{"compound": "trigonal Pt2S2Se4V", "space_group": "P3m1", "system": "ferromagnetic (10-10) planes stacked antiferromagnetically", "method": "r2SCAN+D3(BJ)", "density [g/cc]": 7.570, "mean nearest-neighbour distance [angstrom]": 2.464}